Relaxed structures from a DFT study of P on W's site at the 1/2⟨111⟩ edge dislocation in W (Im-3m)

They can include metastable forms and reference structures, such as a clean host or a free molecule. Learned potentials proposed many of the starting structures, and made any amorphous part.

The defect in the dipole's cell (PW608), relaxed in PBEsol with the first 428 atoms held:
609
Lattice="39.8148 0 0 0.4843 31.2347 -2.5757 0 0 7.7272" pbc="T T T"
W 0.711 15.689 -1.291
W 3.355 15.82 -1.294
W 16.659 15.759 -1.286
W 6.01 15.929 -1.294
W 14.012 15.882 -1.284
W 8.679 15.984 -1.291
W 11.351 15.967 -1.287
W 0.592 20.234 -1.29
W 3.272 20.339 -1.292
W 16.762 20.297 -1.286
W 5.967 20.417 -1.292
W 11.377 20.444 -1.288
W 14.076 20.389 -1.286
W 8.672 20.455 -1.29
W 0.388 24.712 -1.285
W 3.152 24.807 -1.289
W 16.925 24.777 -1.291
W 5.909 24.88 -1.291
W 8.663 24.918 -1.29
W 11.415 24.911 -1.289
W 14.168 24.861 -1.289
W 22.781 28.905 -1.29
W 19.92 29.047 -1.291
W 37.164 28.962 -1.287
W 40.011 29.091 -1.287
W 3.028 29.21 -1.289
W 17.08 29.177 -1.29
W 5.849 29.31 -1.29
W 14.257 29.289 -1.29
W 8.653 29.368 -1.291
W 11.45 29.361 -1.29
W 5.374 9.097 -0.057
W 7.901 9.272 -0.063
W 0.574 0.068 -0.001
W 17.627 0.074 -0.002
W 3.426 0.197 -0.001
W 14.772 0.211 -0.003
W 6.273 0.311 -0.003
W 11.928 0.324 0
W 9.102 0.365 -0.002
W 26.237 4.12 -0.001
W 29.012 4.095 0
W 31.789 4.123 0.001
W 23.455 4.192 0
W 34.573 4.195 0
W 20.657 4.295 0.002
W 37.372 4.295 -0.003
W 0.37 4.408 -0.006
W 17.84 4.415 0.005
W 3.21 4.536 -0.01
W 14.991 4.553 0.006
W 6.105 4.687 -0.01
W 12.079 4.715 -0.001
W 9.093 4.819 0
W 23.569 8.638 -0.002
W 26.292 8.576 -0.002
W 29.019 8.553 -0.001
W 31.748 8.574 0.001
W 34.474 8.634 0.002
W 20.855 8.729 0.001
W 37.193 8.722 -0.002
W 18.154 8.838 0.008
W 39.901 8.827 -0.008
W 2.76 8.949 -0.023
W 15.489 8.968 0.026
W 10.375 9.293 0.041
W 18.364 13.384 -0.001
W 39.701 13.363 0
W 2.523 13.502 -0.004
W 15.731 13.528 0.002
W 5.157 13.643 -0.005
W 7.801 13.742 -0.004
W 13.098 13.666 0.002
W 10.452 13.753 0
W 2.43 18.047 -0.005
W 5.097 18.148 -0.005
W 15.82 18.071 0.002
W 7.779 18.21 -0.003
W 10.468 18.217 0
W 13.151 18.166 0.002
W 2.308 22.552 -0.002
W 5.031 22.632 -0.004
W 15.933 22.578 -0.001
W 7.758 22.681 -0.003
W 10.486 22.687 -0.001
W 13.212 22.651 0
W 18.875 26.91 -0.005
W 39.164 26.873 0.003
W 2.158 26.983 0
W 16.072 27.02 -0.002
W 4.952 27.076 -0.002
W 7.733 27.134 -0.003
W 10.508 27.145 -0.002
W 13.285 27.104 -0.001
W 27.611 30.897 -0.001
W 30.434 30.887 0.001
W 24.773 30.992 0
W 33.269 30.965 0
W 21.919 31.124 0
W 36.119 31.087 -0.002
W 38.972 31.217 -0.001
W 12.895 9.13 0.063
W 7.845 6.914 1.249
W 25.276 1.925 1.288
W 28.078 1.872 1.288
W 30.875 1.887 1.288
W 22.458 2.027 1.288
W 33.685 1.962 1.288
W 36.509 2.071 1.286
W 19.623 2.152 1.289
W 39.346 2.193 1.285
W 2.385 2.325 1.284
W 16.77 2.29 1.288
W 13.895 2.44 1.286
W 5.261 2.468 1.286
W 8.141 2.579 1.282
W 11.014 2.568 1.288
W 28.098 6.325 1.287
W 30.85 6.332 1.288
W 22.591 6.436 1.289
W 25.346 6.362 1.287
W 33.605 6.383 1.288
W 19.829 6.534 1.292
W 36.365 6.465 1.286
W 17.058 6.646 1.3
W 39.13 6.564 1.281
W 2.091 6.674 1.271
W 4.908 6.789 1.259
W 14.248 6.765 1.31
W 11.331 6.902 1.325
W 36.219 10.936 1.29
W 20.054 11.022 1.287
W 38.894 11.047 1.287
W 17.401 11.149 1.293
W 1.731 11.175 1.279
W 4.355 11.326 1.27
W 14.775 11.3 1.302
W 6.958 11.479 1.267
W 9.565 11.543 1.288
W 12.173 11.461 1.306
W 1.592 15.734 1.284
W 17.539 15.714 1.289
W 14.896 15.844 1.292
W 4.239 15.86 1.281
W 12.24 15.945 1.29
W 6.899 15.955 1.283
W 9.57 15.986 1.287
W 1.483 20.271 1.284
W 17.653 20.261 1.288
W 4.169 20.369 1.283
W 6.868 20.435 1.285
W 12.278 20.431 1.289
W 14.973 20.361 1.29
W 9.574 20.457 1.287
W 1.309 24.746 1.289
W 17.845 24.745 1.283
W 4.072 24.835 1.286
W 15.086 24.836 1.286
W 6.828 24.898 1.285
W 9.58 24.921 1.286
W 12.332 24.899 1.287
W 35.253 28.87 1.289
W 20.871 29.001 1.285
W 38.115 29.006 1.289
W 1.141 29.131 1.288
W 18.025 29.135 1.285
W 3.97 29.246 1.286
W 6.786 29.336 1.285
W 12.383 29.343 1.285
W 15.196 29.255 1.286
W 9.586 29.374 1.285
W 3.644 8.994 2.544
W 6.228 9.16 2.504
W 8.746 9.3 2.54
W 18.579 0.028 2.575
W 1.525 0.112 2.575
W 4.377 0.238 2.574
W 15.724 0.166 2.573
W 7.218 0.338 2.571
W 12.874 0.291 2.574
W 10.042 0.362 2.574
W 27.163 4.106 2.575
W 29.937 4.099 2.576
W 32.716 4.143 2.576
W 24.384 4.164 2.575
W 35.505 4.226 2.575
W 21.591 4.258 2.577
W 38.308 4.331 2.572
W 1.313 4.449 2.568
W 18.781 4.373 2.579
W 15.946 4.505 2.583
W 4.167 4.583 2.566
W 7.089 4.737 2.574
W 13.058 4.661 2.581
W 10.076 4.81 2.566
W 24.476 8.614 2.573
W 27.2 8.563 2.574
W 29.928 8.555 2.576
W 32.656 8.59 2.577
W 21.758 8.696 2.575
W 35.381 8.661 2.577
W 19.052 8.8 2.581
W 38.098 8.755 2.572
W 0.982 8.865 2.564
W 16.375 8.921 2.593
W 13.754 9.07 2.625
W 11.222 9.255 2.642
W 19.244 13.339 2.574
W 37.936 13.276 2.577
W 0.766 13.408 2.574
W 16.608 13.479 2.577
W 3.401 13.55 2.571
W 13.976 13.623 2.578
W 6.037 13.683 2.571
W 11.336 13.732 2.577
W 8.685 13.758 2.573
W 0.66 17.966 2.572
W 16.705 18.033 2.577
W 3.317 18.084 2.57
W 14.043 18.138 2.578
W 5.99 18.174 2.571
W 8.675 18.219 2.573
W 11.364 18.205 2.576
W 0.498 22.487 2.577
W 16.838 22.548 2.574
W 3.215 22.581 2.572
W 14.12 22.63 2.576
W 5.939 22.653 2.572
W 8.667 22.688 2.573
W 11.395 22.68 2.575
W 37.282 26.793 2.581
W 19.814 26.871 2.57
W 40.102 26.911 2.577
W 3.09 27.016 2.574
W 17.005 26.986 2.572
W 5.88 27.1 2.573
W 8.658 27.144 2.573
W 11.433 27.137 2.574
W 14.212 27.08 2.574
W 28.553 30.881 2.576
W 31.377 30.904 2.578
W 25.72 30.953 2.575
W 34.218 31.004 2.575
W 22.871 31.078 2.576
W 37.07 31.13 2.574
W 20.015 31.216 2.575
W 3.022 6.712 3.841
W 5.87 6.835 3.829
W 5.223 11.382 3.842
W 7.826 11.514 3.846
W 26.212 1.9 3.864
W 29.01 1.869 3.864
W 31.81 1.906 3.864
W 23.399 1.989 3.863
W 34.625 1.996 3.863
W 20.57 2.109 3.864
W 37.454 2.111 3.861
W 0.48 2.236 3.86
W 17.724 2.243 3.864
W 3.342 2.372 3.86
W 14.856 2.39 3.862
W 6.223 2.512 3.862
W 11.973 2.532 3.86
W 9.099 2.584 3.859
W 26.263 6.345 3.862
W 29.015 6.322 3.863
W 31.768 6.345 3.864
W 23.51 6.408 3.863
W 34.524 6.407 3.863
W 20.75 6.499 3.866
W 37.286 6.497 3.86
W 0.238 6.599 3.854
W 17.984 6.607 3.872
W 15.193 6.724 3.884
W 8.96 6.919 3.85
W 12.319 6.864 3.899
W 20.943 10.983 3.861
W 37.113 10.971 3.865
W 18.283 11.105 3.866
W 39.78 11.088 3.86
W 2.609 11.222 3.852
W 15.648 11.246 3.874
W 13.041 11.413 3.883
W 10.437 11.53 3.874
W 39.646 15.643 3.862
W 18.419 15.668 3.863
W 2.473 15.778 3.858
W 15.778 15.802 3.867
W 5.124 15.897 3.857
W 13.127 15.916 3.867
W 7.788 15.974 3.86
W 10.46 15.981 3.864
W 2.377 20.306 3.859
W 15.868 20.331 3.865
W 5.068 20.395 3.859
W 7.77 20.447 3.861
W 13.178 20.412 3.865
W 10.476 20.453 3.863
W 18.767 24.71 3.857
W 39.28 24.678 3.868
W 2.231 24.778 3.863
W 16.005 24.808 3.861
W 4.99 24.859 3.861
W 7.746 24.911 3.861
W 10.498 24.919 3.862
W 13.25 24.882 3.862
W 36.209 28.917 3.865
W 21.824 28.954 3.861
W 39.063 29.049 3.864
W 18.971 29.092 3.86
W 2.086 29.171 3.863
W 16.137 29.217 3.861
W 4.91 29.28 3.861
W 13.319 29.319 3.861
W 7.72 29.356 3.861
W 10.518 29.371 3.861
W 16.676 0.12 5.149
W 5.325 0.277 5.149
W 13.822 0.253 5.149
W 8.161 0.356 5.148
W 36.438 4.259 5.149
W 39.246 4.369 5.146
W 2.259 4.491 5.142
W 5.133 4.634 5.141
W 11.078 4.768 5.137
W 25.384 8.593 5.149
W 39.001 8.79 5.146
W 1.873 8.905 5.135
W 4.513 9.043 5.108
W 7.064 9.223 5.073
W 1.645 13.455 5.149
W 4.278 13.598 5.146
W 6.918 13.717 5.147
W 1.544 18.008 5.147
W 4.206 18.118 5.146
W 6.884 18.195 5.147
W 17.742 22.515 5.148
W 4.122 22.608 5.147
W 6.848 22.669 5.148
W 20.755 26.829 5.144
W 17.939 26.949 5.147
W 6.806 27.119 5.148
W 9.583 27.148 5.149
W 15.141 27.052 5.149
W 39.438 0.025 5.15
W 2.475 0.155 5.151
W 10.984 0.347 5.151
W 25.311 4.14 5.151
W 28.088 4.098 5.151
W 30.863 4.108 5.152
W 22.524 4.224 5.152
W 33.644 4.167 5.151
W 19.72 4.334 5.154
W 16.896 4.459 5.158
W 14.028 4.606 5.156
W 8.095 4.783 5.159
W 28.11 8.556 5.15
W 30.838 8.562 5.152
W 33.565 8.611 5.153
W 22.663 8.666 5.15
W 36.287 8.69 5.151
W 19.952 8.763 5.154
W 17.263 8.878 5.163
W 14.616 9.017 5.187
W 12.057 9.2 5.225
W 9.556 9.3 5.156
W 38.819 13.319 5.152
W 17.486 13.431 5.151
W 14.854 13.577 5.154
W 12.218 13.703 5.154
W 9.568 13.762 5.15
W 17.589 17.992 5.153
W 14.932 18.106 5.154
W 9.572 18.221 5.15
W 12.259 18.189 5.153
W 1.403 22.52 5.151
W 15.027 22.606 5.151
W 9.577 22.69 5.15
W 12.304 22.668 5.151
W 38.225 26.834 5.155
W 1.223 26.947 5.152
W 4.022 27.047 5.15
W 12.358 27.123 5.15
W 26.667 30.92 5.15
W 29.493 30.878 5.151
W 32.322 30.931 5.152
W 23.822 31.034 5.152
W 35.168 31.045 5.15
W 20.968 31.17 5.151
W 38.021 31.173 5.15
W 27.145 1.883 6.44
W 29.943 1.875 6.44
W 32.746 1.932 6.439
W 24.338 1.955 6.439
W 35.567 2.032 6.438
W 21.515 2.067 6.44
W 18.675 2.197 6.44
W 38.399 2.151 6.436
W 1.431 2.28 6.436
W 15.814 2.339 6.439
W 4.301 2.42 6.437
W 12.933 2.49 6.436
W 7.182 2.55 6.436
W 10.057 2.582 6.439
W 27.181 6.332 6.438
W 29.933 6.325 6.439
W 24.428 6.383 6.439
W 32.686 6.362 6.44
W 35.444 6.435 6.438
W 21.671 6.467 6.441
W 38.208 6.53 6.435
W 1.163 6.636 6.426
W 18.907 6.569 6.446
W 3.961 6.749 6.413
W 6.849 6.882 6.393
W 21.835 10.947 6.436
W 38.005 11.008 6.439
W 0.849 11.131 6.433
W 19.167 11.063 6.44
W 16.523 11.196 6.447
W 3.483 11.273 6.424
W 6.089 11.435 6.417
W 8.694 11.537 6.429
W 16.128 6.685 6.456
W 13.293 6.811 6.466
W 10.273 6.922 6.451
W 13.906 11.357 6.457
W 11.304 11.501 6.455
W 19.3 15.623 -1.289
W 27.297 19.738 -1.291
W 29.894 19.703 -1.291
W 32.485 19.813 -1.267
W 24.7 19.889 -1.31
W 22.082 20.049 -1.303
W 35.099 19.971 -1.272
W 37.741 20.112 -1.283
W 19.432 20.182 -1.291
W 28.306 24.285 -1.317
W 25.303 24.431 -1.319
W 34.633 24.493 -1.262
W 22.469 24.557 -1.308
W 37.431 24.604 -1.277
W 19.69 24.673 -1.297
W 28.538 28.656 -1.289
W 31.411 28.69 -1.286
W 25.665 28.752 -1.287
W 34.294 28.821 -1.287
W 31.751 24.353 -1.249
W 26.543 22.05 -0.09
W 29.024 13.028 -0.001
W 23.666 13.141 -0.004
W 26.338 13.057 -0.003
W 31.712 13.051 0.002
W 34.388 13.128 0.003
W 37.051 13.237 0.002
W 21.008 13.254 -0.003
W 26.38 17.537 -0.007
W 29.028 17.485 -0.001
W 31.677 17.524 0.006
W 34.312 17.649 0.006
W 23.747 17.671 -0.008
W 21.116 17.815 -0.004
W 36.946 17.79 0.003
W 18.474 17.95 0.001
W 39.59 17.924 -0.002
W 29.035 21.93 -0.005
W 23.984 22.227 -0.044
W 34.075 22.201 0.047
W 36.717 22.336 0.016
W 21.338 22.365 -0.016
W 18.647 22.48 -0.005
W 39.408 22.45 0.004
W 27.525 26.463 0.013
W 30.499 26.45 -0.011
W 24.571 26.637 -0.007
W 33.461 26.608 0.009
W 21.701 26.784 -0.009
W 36.336 26.75 0.008
W 31.521 22.028 0.092
W 25.418 10.834 1.284
W 28.12 10.79 1.287
W 30.826 10.798 1.288
W 33.529 10.848 1.29
W 22.728 10.914 1.284
W 25.477 15.336 1.282
W 28.136 15.262 1.282
W 30.803 15.278 1.295
W 22.822 15.446 1.282
W 33.468 15.353 1.294
W 36.12 15.469 1.292
W 20.18 15.578 1.286
W 38.764 15.6 1.288
W 28.165 19.71 1.289
W 30.762 19.725 1.289
W 25.574 19.834 1.267
W 33.361 19.865 1.31
W 22.961 19.998 1.273
W 35.978 20.022 1.303
W 20.319 20.139 1.282
W 38.627 20.154 1.29
W 29.681 24.285 1.315
W 26.276 24.372 1.254
W 32.729 24.407 1.323
W 23.406 24.519 1.264
W 35.572 24.529 1.31
W 20.614 24.636 1.277
W 38.356 24.641 1.297
W 26.625 28.708 1.287
W 29.498 28.653 1.29
W 32.371 28.729 1.287
W 23.741 28.853 1.287
W 27.374 22.009 2.482
W 24.847 22.175 2.518
W 27.233 13.04 2.573
W 29.92 13.028 2.577
W 24.555 13.109 2.572
W 32.604 13.074 2.576
W 21.892 13.214 2.572
W 35.278 13.161 2.578
W 27.262 17.506 2.567
W 29.9 17.494 2.584
W 24.626 17.625 2.568
W 32.543 17.572 2.583
W 35.184 17.699 2.583
W 21.995 17.771 2.573
W 37.826 17.835 2.577
W 19.355 17.906 2.575
W 29.831 21.9 2.636
W 34.937 22.246 2.611
W 22.227 22.319 2.556
W 19.547 22.443 2.568
W 37.608 22.376 2.587
W 28.524 26.42 2.582
W 31.506 26.503 2.578
W 25.541 26.58 2.568
W 22.651 26.738 2.567
W 34.428 26.659 2.584
W 32.338 22.081 2.656
W 26.483 19.777 3.838
W 23.847 19.945 3.844
W 27.271 24.338 3.833
W 24.35 24.477 3.84
W 21.54 24.597 3.848
W 26.317 10.814 3.862
W 29.022 10.789 3.863
W 31.728 10.81 3.864
W 23.624 10.884 3.859
W 34.425 10.876 3.866
W 26.357 15.299 3.859
W 29.027 15.263 3.863
W 31.697 15.289 3.867
W 23.704 15.405 3.858
W 34.354 15.388 3.868
W 21.06 15.533 3.86
W 37.002 15.512 3.866
P 29.029 19.691 3.861
W 31.576 19.758 3.888
W 34.212 19.919 3.884
W 21.204 20.095 3.855
W 36.855 20.068 3.872
W 18.548 20.222 3.862
W 39.512 20.195 3.864
W 30.749 24.324 3.893
W 33.685 24.452 3.89
W 36.503 24.567 3.88
W 27.584 28.67 3.86
W 30.453 28.659 3.869
W 24.702 28.802 3.863
W 33.333 28.775 3.864
W 28.129 13.031 5.149
W 25.448 13.083 5.149
W 22.778 13.175 5.148
W 20.126 13.296 5.149
W 28.156 17.499 5.142
W 25.514 17.588 5.143
W 22.876 17.721 5.143
W 20.236 17.861 5.15
W 28.231 21.909 5.084
W 25.724 22.108 5.075
W 23.119 22.273 5.119
W 20.447 22.405 5.14
W 29.502 26.412 5.149
W 26.52 26.523 5.149
W 23.606 26.69 5.143
W 30.817 13.035 5.153
W 33.498 13.098 5.153
W 36.165 13.198 5.154
W 30.795 17.495 5.16
W 33.433 17.605 5.158
W 36.066 17.747 5.154
W 38.708 17.88 5.151
W 30.688 21.991 5.241
W 33.212 22.149 5.214
W 35.828 22.291 5.173
W 38.508 22.414 5.159
W 32.489 26.555 5.16
W 35.384 26.706 5.16
W 27.219 10.801 6.438
W 29.924 10.789 6.439
W 32.628 10.828 6.441
W 24.519 10.855 6.436
W 35.324 10.905 6.442
W 27.25 15.285 6.431
W 29.916 15.258 6.444
W 32.578 15.323 6.444
W 24.589 15.368 6.432
W 35.236 15.427 6.444
W 21.941 15.489 6.434
W 37.883 15.555 6.44
